First-principles data

Task: estimate the r2SCAN with HSE06's shift result for glassy Si22.4B13.1O64.5 (remark: a learned potential made the glass).
Answer: calculated Tauc gap 8.31 eV and refractive index at 633 nm 1.460

Q: What does r2SCAN+rVV10 give for amorphous Ti77Ta23 oxide (remark: a learned potential made the glass)?
A: The density is 5.113 g/cm³, the Young's modulus is 120 GPa, the mean coordination of the cations is 5.70, the mean bond length is 1.949 Å and the formation energy is -3.22 eV/atom.

Task: estimate the r2SCAN result for amorphous Ta45Al30Zr25 oxide (remark: a learned potential made the glass).
Answer: static dielectric constant 16.1

Q: What does r2SCAN with HSE06's shift give for glassy Zn19.5Sn15.5Zr4.8O60.2 (remark: a learned potential made the glass)?
A: The refractive index at 633 nm is 2.051.

Q: What does r2SCAN+rVV10 give for amorphous Sn40Zn34Ga26 oxide (remark: a learned potential made the glass)?
A: The density is 5.981 g/cm³, the Young's modulus is 115 GPa, the mean coordination of the cations is 5.02, the mean bond length is 2.003 Å and the formation energy is -1.77 eV/atom.

Task: estimate the r2SCAN with HSE06's shift result for glassy Si25.8Al6.6B2.4O65.2 (remark: a learned potential made the glass).
Answer: calculated Tauc gap 7.13 eV and refractive index at 633 nm 1.483

Q: What does r2SCAN+rVV10 give for glassy GeAsTeSe (atomic ratio Ge:As:Te:Se = 19:27:40:14) (remark: a learned potential made the glass)?
A: The density is 5.018 g/cm³, the Young's modulus is 20.7 GPa, the mean coordination is 2.70, the mean bond length is 2.572 Å and the formation energy is 0.0331 eV/atom.

Q: What does r2SCAN give for amorphous In76Al17W7 oxide (remark: a learned potential made the glass)?
A: The static dielectric constant is 14.1.

Q: What does r2SCAN+rVV10 give for glassy GeTeSe (atomic ratio Ge:Te:Se = 36:42:22) (remark: a learned potential made the glass)?
A: The density is 5.083 g/cm³, the Young's modulus is 21.7 GPa, the mean coordination is 2.71, the mean bond length is 2.563 Å and the formation energy is -0.0365 eV/atom.

Q: What does r2SCAN+rVV10 give for Hf0.7Si0.24Sr0.06O1.94 glass (remark: a learned potential made the glass)?
A: The density is 7.429 g/cm³, the Young's modulus is 111 GPa, the mean coordination of the cations is 5.80, the mean bond length is 2.061 Å and the formation energy is -3.51 eV/atom.

Task: estimate the r2SCAN result for glassy Al17.4Si13Ti4.1Ba2.6O62.9 (remark: a learned potential made the glass).
Answer: static dielectric constant 7.64

Q: What does r2SCAN give for glassy AsSe (atomic ratio As:Se = 22:78) (remark: a learned potential made the glass)?
A: The static dielectric constant is 9.58.

Q: What does r2SCAN with HSE06's shift give for glassy Hf23.9Ti5.8Al4.4O65.9 (remark: a learned potential made the glass)?
A: The calculated Tauc gap is 4.27 eV and the refractive index at 633 nm is 2.120.

Task: estimate the r2SCAN with HSE06's shift result for amorphous Ga30Ge25As15Se30 (remark: a learned potential made the glass).
Answer: refractive index at 1550 nm 3.737

Q: What does r2SCAN give for amorphous Si95Al5 oxynitride with 53% N (remark: a learned potential made the glass)?
A: The static dielectric constant is 6.43.

Task: estimate the r2SCAN+rVV10 result for glassy Si35.8Al4.9O20.2N39.2 (remark: a learned potential made the glass).
Answer: density 2.950 g/cm³, Young's modulus 206 GPa, mean coordination of the cations 4.04, mean bond length 1.730 Å and formation energy -1.67 eV/atom

Q: What does r2SCAN+rVV10 give for glassy Hf15.6Y12.4Ti7.4O64.6 (remark: a learned potential made the glass)?
A: The density is 6.961 g/cm³, the Young's modulus is 134 GPa, the mean coordination of the cations is 6.36, the mean bond length is 2.154 Å and the formation energy is -3.71 eV/atom.

Task: estimate the r2SCAN result for glassy La18.4Si14.3Al8.2O40.2N18.9 (remark: a learned potential made the glass).
Answer: static dielectric constant 16.3

Task: estimate the r2SCAN with HSE06's shift result for amorphous Si23As18Se41Te18 (remark: a learned potential made the glass; this method failed a lab check: Tauc gap, between like materials).
Answer: calculated Tauc gap 1.42 eV

Q: What does r2SCAN give for glassy Sn16.5Al9.5In6.6Ga4O63.3 (remark: a learned potential made the glass)?
A: The static dielectric constant is 12.7.

Task: estimate the HSE06 result for glassy Si17.4Y11.1Mg7.9Ti3.2O50.2N10.3 (remark: a learned potential made the glass).
Answer: calculated gap with tail states 3.96 eV

Task: estimate the r2SCAN with HSE06's shift result for glassy Hf18.7Zr9.3Si5.3O66.7 (remark: a learned potential made the glass).
Answer: calculated Tauc gap 5.38 eV and refractive index at 633 nm 2.032

Task: estimate the HSE06 result for glassy Al14.4Y14Sc11.6O60 (remark: a learned potential made the glass).
Answer: calculated gap with tail states 5.20 eV

Task: estimate the r2SCAN with HSE06's shift result for amorphous In44Zn41Sn15 oxide (remark: a learned potential made the glass).
Answer: refractive index at 633 nm 2.119